First-principles data

clean amorphous Al$_{2}$O$_{3}$, surface Al atom (bonded to 4 O, and to O of the adsorbate; 2.4 Å below the adsorbate-free surface's top heavy atom) beside intact adsorbed H2O, 0.90 nm⁻² coverage
functional: HSE06 ΔSCF on r²SCAN+rVV10 geometries
remark: one small patch, and a learned potential made the glass; its calibration, in a metal, may not carry over; at best metastable, as a reacted form is lower
core-level Al 2p3/2 binding energy (from the vacuum level of the adsorbate-free surface, calibrated to one measured line): 80.35 eV

the Si adatom on Ca-terminated CrB-type CaSi(010), ideal cut, lowest-energy termination
functional: PBEsol + transition-state theory with r²SCAN vibrations
remark: the same calculation in r2SCAN missed its lab check on pure metals' adatoms
log10 of the defect's own diffusion coefficient in cm²/s at 300 °C (along [001]): -11.7
log10 of the surface mass-transport diffusivity δD in cm³/s at 100 °C (along [001], stoichiometric crystal): -31.6
log10 of the surface mass-transport diffusivity δD in cm³/s at 300 °C (along [001], stoichiometric crystal): -23.6
log10 of the surface mass-transport diffusivity δD in cm³/s at 400 °C (along [001], stoichiometric crystal): -21.3

IrO$_{2}$F⁻ formation by electron attachment to gas-phase IrO$_{2}$F$_{2}$ with loss of a neutral fluorine atom
functional: PBE0-D3(BJ)//ωB97X-D3(BJ)
remark: not checked against measurements
thermochemical threshold energy at 0 K: -0.47 eV

dipolar dissociation (DD) channel e⁻ + CF$_{3}$CF$_{2}$CHF$_{2}$ → F⁻ + [CHF$_{2}$CFCF$_{3}$]⁺ + e⁻ (gas phase), parent molecule: 1,1,1,2,2,3,3-heptafluoropropane
functional: B2GP-PLYP-D3(BJ)//ωB97X-D3(BJ)
remark: not checked against measurements
thermochemical threshold energy at 0 K: 11.29 eV